DFT results

r2SCAN run on Au3Cu5 [Cmmm] finished: shear modulus = 41 GPa, Young's modulus = 112 GPa